Calculated properties

We ran PBE+D3(BJ) on the (001) face of rock-salt magnesium monoxide (t_film = 8.5 Å) and found that its E_vac − E_CBM is 1.70 eV. In the lab, MgO (rocksalt, Fm-3m) shows an electron affinity of 0.85 eV (300 K). We ran PBEsol on the (11-20) face of Al2CS in R3m, no. 160 (t_film = 3.4 Å) and found that its E_vac − E_CBM is 3.05 eV. We ran HSE06 on a two-dimensional structure of In3AlGa2S6 (remark: doubtful) and found that its E_vac − E_CBM is 4.18 eV. When the (001) surface of Ag4WO4 in I4/mmm (9.7 Å film) is calculated with PBEsol, the E_vac − E_CBM is 3.92 eV.